First-principles data

| Compound | Case | Functional | Remark | Total electron-impact ionization cross section at 70 eV [Å²] | Total electron-impact ionization cross section at 100 eV [Å²] | Total electron-impact ionization cross section at 200 eV [Å²] | Total electron-impact ionization cross section at 500 eV [Å²] | Total electron-impact ionization cross section at 1000 eV [Å²] |
|---|---|---|---|---|---|---|---|---|
| gaseous GeBr2 | name: dibromogermylene | binary-encounter-Bethe (BEB) theory on G0W0 levels//ωB97X-D3(BJ) | not checked against measurements | 12.4 | 11.4 | 8.30 | 4.56 | 2.69 |
| gaseous SiH2(PH3) | name: dihydrido(phosphine)silicon | binary-encounter-Bethe (BEB) theory on G0W0 levels//ωB97X-D3(BJ) | not checked against measurements | 10.1 | 9.21 | 6.64 | 3.61 | 2.12 |
| gaseous CrI | name: chromium monoiodide | binary-encounter-Bethe (BEB) theory on G0W0 levels//ωB97X-D3(BJ) | not checked against measurements | 10.6 | 10.0 | 7.83 | 4.64 | 2.83 |
| gaseous Ga(NH2)3 | name: triamidogallium | binary-encounter-Bethe (BEB) theory on G0W0 levels//ωB97X-D3(BJ) | not checked against measurements | 11.4 | 11.3 | 9.39 | 5.87 | 3.69 |
| gaseous CF2CFCF2 | name: pentafluoroallyl radical | binary-encounter-Bethe (BEB) theory on G0W0 levels//ωB97X-D3(BJ) | not checked against measurements | 9.97 | 10.7 | 9.73 | 6.41 | 4.08 |
| gaseous Zr(SiH3)(NMe2)3 | name: tris(dimethylamido)(silyl)zirconium | binary-encounter-Bethe (BEB) theory on Hartree-Fock orbitals with an ωB97M-V threshold | not checked against measurements | 31.7 | 30.7 | 24.2 | 14.1 | 8.54 |
| gaseous Re(O)H | name: hydridooxorhenium | binary-encounter-Bethe (BEB) theory on G0W0 levels//ωB97X-D3(BJ) | not checked against measurements; a ground state's spin is unsure | 8.05 | 7.82 | 6.28 | 3.75 | 2.29 |
| gaseous B(OEt)2 | name: diethoxoboron | binary-encounter-Bethe (BEB) theory on G0W0 levels//ωB97X-D3(BJ) | not checked against measurements | 16.6 | 16.4 | 13.3 | 7.94 | 4.84 |
| gaseous ScCp2Br | name: bromobis(cyclopentadienyl)scandium | binary-encounter-Bethe (BEB) theory on Hartree-Fock orbitals with an ωB97M-V threshold | not checked against measurements | 28.4 | 27.4 | 21.5 | 12.5 | 7.56 |
| gaseous SePhCl | name: chloro(phenyl)selenium | binary-encounter-Bethe (BEB) theory on G0W0 levels//ωB97X-D3(BJ) | not checked against measurements | 21.6 | 20.6 | 15.9 | 9.14 | 5.49 |
| gaseous Hf(NMe2)3(OSiH3) | name: tris(dimethylamido)(siloxo)hafnium | binary-encounter-Bethe (BEB) theory on G0W0 levels//ωB97X-D3(BJ) | not checked against measurements | 36.9 | 35.8 | 28.3 | 16.5 | 10.0 |
| gaseous MoF3Cl | name: chlorotrifluoromolybdenum | binary-encounter-Bethe (BEB) theory on G0W0 levels//ωB97X-D3(BJ) | not checked against measurements | 10.8 | 11.1 | 9.63 | 6.09 | 3.81 |
| gaseous In(O2CH) | name: (formato)indium | binary-encounter-Bethe (BEB) theory on G0W0 levels//ωB97X-D3(BJ) | not checked against measurements | 9.46 | 9.57 | 8.18 | 5.16 | 3.23 |